Calculated properties

Task: estimate the r2SCAN+rVV10, averaged at 300 K result for Li$_{2}$Ba$_{3}$CuAs$_{3}$ (#187).
Answer: average hole effective mass 0.43 m₀

Q: What does r2SCAN, averaged at 300 K give for PbB$_{4}$O$_{7}$ (#31)?
A: The average hole effective mass is 1.91 m₀.

Task: estimate the r2SCAN, averaged at 300 K result for TlAgS (#62).
Answer: average hole effective mass 0.70 m₀

Task: estimate the r2SCAN+D4, averaged at 300 K result for Sc2O2ICl (Pmm2).
Answer: average hole effective mass 0.59 m₀

Q: What does a calculation of effective masses (r2SCAN on HSE06+D3's structure, without spin-orbit coupling) give for Bi$_{2}$S$_{2}$IBr (#13)?
A: The average hole effective mass is 0.77 m₀, the electron effective mass for density of states calculations is 0.64 m₀, the m*$_{e}$ along the lightest axis is 0.08 m₀, the maximum directional electron effective mass is 2.48 m₀, the interband spacing to the next-higher band at the electron band edge is 0.05 eV and the density of states effective mass of holes m$_{dh}$ is 0.82 m₀.

Q: What does a calculation of effective masses (r2SCAN on HSE06's structure, without spin-orbit coupling) give for CaCdS$_{2}$ (#166)?
A: The average hole effective mass is 0.68 m₀, the electron effective mass for density of states calculations is 0.24 m₀, the m*$_{e}$ along the lightest axis is 0.23 m₀, the maximum directional electron effective mass is 0.26 m₀, the interband spacing to the next-higher band at the electron band edge is 1.74 eV and the density of states effective mass of holes m$_{dh}$ is 2.30 m₀.

Task: estimate the a calculation of effective masses (r2SCAN on HSE06's structure, without spin-orbit coupling) result for AgGaSeS (#24).
Answer: average hole effective mass 0.93 m₀, electron effective mass for density of states calculations 0.14 m₀, m*$_{e}$ along the lightest axis 0.14 m₀, maximum directional electron effective mass 0.16 m₀, interband spacing to the next-higher band at the electron band edge 1.83 eV and density of states effective mass of holes m$_{dh}$ 1.17 m₀

Task: estimate the r2SCAN+rVV10, averaged at 300 K result for HgBr (P-3m1).
Answer: average hole effective mass 0.94 m₀

Q: What does r2SCAN+U, averaged at 300 K give for MnBr$_{2}$ (#164)?
A: The average hole effective mass is 2.44 m₀.

Task: estimate the a calculation of effective masses (r2SCAN on HSE06's structure, without spin-orbit coupling) result for BaPb$_{2}$HfO$_{6}$ (#146).
Answer: average hole effective mass 3.48 m₀, electron effective mass for density of states calculations 1.01 m₀, m*$_{e}$ along the lightest axis 0.47 m₀, maximum directional electron effective mass 0.51 m₀, interband spacing to the next-higher band at the electron band edge 2.12 eV and density of states effective mass of holes m$_{dh}$ 10.09 m₀

Q: What does r2SCAN+D4, averaged at 300 K give for ZrPI (#59)?
A: The average hole effective mass is 0.19 m₀.

Task: estimate the a calculation of effective masses (r2SCAN on HSE06's structure, without spin-orbit coupling) result for CuGe$_{2}$P$_{3}$ (#9).
Answer: average hole effective mass 0.26 m₀, electron effective mass for density of states calculations 0.33 m₀, m*$_{e}$ along the lightest axis 0.14 m₀, maximum directional electron effective mass 0.27 m₀, interband spacing to the next-higher band at the electron band edge 0.63 eV and density of states effective mass of holes m$_{dh}$ 0.53 m₀
Experimentally, CuGe2P3 (F-43m) has a hole mass of 0.56 m_e (optical effective mass, p-type, Hall and infrared reflectivity).